Computed values

[optB88-vdW//r²SCAN+rVV10] clean (100) surface of TiN, trimethylgallium adsorbed on a full inhibitor layer of aniline (bound by aniline → C6H6N* + ½ H2; 4.5 per nm²), less one molecule per cell,, 1.78 nm² cell (remark: not checked against measurements): adsorption energy for molecular (undissociated) adsorption, negative if favourable = -0.91 eV
[ωB97M-V//r²SCAN+rVV10] a-SiO2 with a surface OH coverage of 4.1 per nm², tetrakis(dimethylamido)hafnium adsorbed on a full inhibitor layer of octylphosphonic acid (bound by OctPO3H2 + OH* → PC8H18O3* + H2O; 4.1 per nm²), 1.45 nm² cell (remark: not checked against measurements; one patch of a glass that a learned potential made; the slab has a lower form): adsorption energy for molecular (undissociated) adsorption, negative if favourable = -0.96 eV
[HSE06-D3(BJ)//r²SCAN+rVV10] amorphous HfO2 with 6.7 OH per nm², reaction [C6H5FN]* + HfCl4 → Cl* + [C6H5FN]HfCl3 at a full inhibitor layer of FC6H4NH2 (bound by FC6H4NH2 + OH* → C6H5NF* + H2O; 3.3 per nm²), 1.19 nm² cell (remark: not checked against measurements; one patch of a glass that a learned potential made): reaction energy from the separated reactants to the separated products = 0.04 eV
[transition-state theory on r²SCAN+rVV10] clean tungsten (110) surface, WOCl4 adsorbed on a full inhibitor layer of aniline (bound by aniline → C6H6N* + ½ H2; 2.7 per nm²), less one molecule per cell,, 1.48 nm² cell, gas at 10 Pa (remark: not checked against measurements; with estimated vibrations): log10 of the fractional coverage of physisorbed or chemisorbed intact molecules in equilibrium with the gas at 400 °C, not counting reactions = 0.0
[transition-state theory on optB88-vdW//r²SCAN+rVV10] bare Mo(110), reaction Ru(acac)2(CO)2 → C12H13O6Ru* + H* (by C-H scission; Ru(acac)2(CO)2 = bis(acetylacetonato)dicarbonylruthenium), 1.54 nm² cell, gas at 10 Pa (remark: r2SCAN+rVV10 missed its lab check on sticking probabilities; a lower path may exist; the adsorbed molecule has a nearly broken bond; with estimated vibrations): kB T² d ln k/dT for the reaction from the adsorbed state at 250 °C = 0.53 eV, log10 of the rate constant from the adsorbed state in s⁻¹ at 250 °C = 6.8
[transition-state theory on r²SCAN+rVV10] Ru(0001), with a quarter layer of O in hcp hollows (2×2), reaction Ru(tmm)(CO)3 → C7H5O3Ru* + H* (by C-H scission, on the surface's metal atoms; Ru(tmm)(CO)3 = tricarbonyl(trimethylenemethane)ruthenium) at a full inhibitor layer of (dimethylamino)trimethylsilane (bound by SiMe3(NMe2) → SiC3H9* + C2H6N*; 1.1 per nm²), 1.76 nm² cell, gas at 10 Pa (remark: not checked against measurements; the inhibitors move aside, over an unknown barrier; with estimated vibrations): kB T² d ln k/dT for the reaction from the adsorbed state at 250 °C = 0.69 eV, log10 of the attempt frequency for reaction from the adsorbed state in s⁻¹ at 250 °C = 14.2, log10 of the rate constant from the adsorbed state in s⁻¹ at 250 °C = 7.5, log10 of the reaction probability at 250 °C = 0.0
[transition-state theory on r²SCAN+rVV10] clean copper (111) surface, reaction Ru(EtCp)(dmpd) → C14H19Ru* + H* (by C-H scission; Ru(EtCp)(dmpd) = (2,4-dimethylpentadienyl)(ethylcyclopentadienyl)ruthenium) at a full inhibitor layer of aniline (bound by aniline → C6H6N* + ½ H2; 5.4 per nm²), less one molecule per cell,, 1.48 nm² cell, gas at 10 Pa (remark: not checked against measurements; a structure isn't fully relaxed; a surface atom is drawn up, over an unknown barrier; from a constrained structure, not a true saddle; with estimated vibrations): kB T² d ln k/dT for the reaction from the adsorbed state at 250 °C = 3.19 eV, log10 of the attempt frequency for reaction from the adsorbed state in s⁻¹ at 250 °C = 14.1, log10 of the rate constant from the adsorbed state in s⁻¹ at 250 °C = -16.6, log10 of the reaction probability at 250 °C = -30.8
[transition-state theory on rev-vdW-DF2//r²SCAN+rVV10] amorphous Si3N4 slab terminated by F (4.3 per nm²) and NH (4.3 per nm²), reaction F* + Hf(NEtMe)4 → NEtMe* + HfF(NEtMe)3 (Hf(NEtMe)4 = tetrakis(ethylmethylamido)hafnium), 1.16 nm² cell, gas at 10 Pa (remark: this method missed its lab check on sticking probabilities; crowded by its periodic images; its edge-sharing tetrahedra may be unusually reactive; one patch of a glass that a learned potential made; the slab has a lower form; with estimated vibrations): log10 of the rate constant from the adsorbed state in s⁻¹ at 250 °C = 3.4
[r²SCAN+rVV10] 2×1 reconstruction of Si(100) with one NH2 and one H coadsorbed on each dimer and NH2 at the same end of every dimer in a row, reaction N-H* + MoOCl4 → N-MoOCl3* + HCl, 1.18 nm² cell (remark: this method missed its lab check on barriers; an electron probably moves on adsorption; the path was followed in a higher electronic state): activation energy Ea referenced to the adsorbed state = 0.76 eV
[transition-state theory on HSE06-D3(BJ)//r²SCAN+rVV10] amorphous MoO3 with 4.1 OH per nm² (a model of molybdenum's native oxide), carrying the product of O-H* + Ru(acac)2(CO)2 → O-Ru(acac)(CO)2* + Hacac, reaction Ru(acac)(CO)2* + H2 → RuH(CO)2* + Hacac, 1.46 nm² cell, gas at 10 Pa (remark: not checked against measurements; a lower path may exist; one patch of a glass that a learned potential made; the precursor's own reaction is doubtful): log10(net TOF / s⁻¹) at 150 °C, without competing reactions = -18.0, log10(net TOF / s⁻¹) at 250 °C, without competing reactions = -13.8, log10(net TOF / s⁻¹) at 350 °C, without competing reactions = -10.9, log10(net TOF / s⁻¹) at 450 °C, without competing reactions = -8.7
[r²SCAN+rVV10] hydroxylated rutile SnO2(110), with 4.7 terminal OH and 4.7 bridging OH per nm², reaction O-H* + MoF6 → O-MoF5* + HF, 1.29 nm² cell (remark: this method missed its lab check on barriers; a lower path may exist; a proton moves first, over the path's highest saddle; other bonds change too; sensitive to the slab's thickness): transition-state energy (relative to the separated reactants, after a proton's move) = -0.91 eV
[optB88-vdW//r²SCAN+rVV10] a-Al2O3 with a surface OH coverage of 7.2 per nm², reaction butanal → butanal* (bound by its C and its O, with one of the surface's OH pulled off it and onto the C in the product's settled form), 1.11 nm² cell (remark: r2SCAN+rVV10 missed its lab check on barriers; one patch of a glass that a learned potential made; the slab has a lower form): TS energy relative to separated reactants = 0.26 eV
[transition-state theory on r²SCAN+rVV10] Co native oxide surface model: wurtzite CoO(0001), 5.7 OH/nm², all bridging, H2O adsorbed on a full inhibitor layer of butanethiol (bound by BuSH + OH* → C4H9S* + H2O; 5.7 per nm²), 1.40 nm² cell, gas at 10 Pa (remark: this method missed its lab check on layers' densities and losses; includes a rearrangement of the surface; may be too slow, as its settled product isn't used): log10 of the fractional coverage of physisorbed or chemisorbed intact molecules in equilibrium with the gas at 250 °C, not counting reactions = -10.7
[transition-state theory on r²SCAN+rVV10] bare Ir(111), reaction RuCp2 → C10H9Ru* + H* (by C-H scission; RuCp2 = bis(cyclopentadienyl)ruthenium), 1.02 nm² cell, gas at 10 Pa (remark: this method missed its lab check on sticking probabilities; a higher saddle may lie on the way): log10 of the reverse rate constant in s⁻¹ at 250 °C = 0.9, log10 of the reaction probability at 250 °C = 0.0